## WOsIr₃Cu₅ (P4/mmm, no. 123), NM calculation
PBE results
mean atomic volume: 13.4 Å^3/atom